Tl2Ti2O7 (C2/m, no. 12) was studied in HSE, where its mean distance from the Tl site to its 6 nearest neighbours equals 2.252 Å.

Within r²SCAN, CsCdTlP2 (C2/m, no. 12) is found to have a mean distance from the Tl site to its 6 nearest neighbours of 3.064 Å.